PBEsol predicts that AgScSnS4 (Imma) has a bulk modulus B_0 of 74 GPa.